Q: What does rev-vdW-DF2 give for the dissociation of adsorbed CH3I into adsorbed CH3 and adsorbed I on the Si-terminated (021) surface of ZrSi2 (c < a < b setting)?
A: The d_TS(C-I), breaking bond is 2.78 Å, the transition-state imaginary-mode wavenumber with immobile slab atoms, sign dropped is 274 cm-1, the q_Bader(ads) at the TS is -0.44 e and the zero-point energy contribution to the forward activation barrier is -0.08 eV.